Calculated properties

Cs2MnCl5 (P4/mmm)
functional: r2SCAN+U+rVV10
heat of formation: -1.86 eV atom⁻¹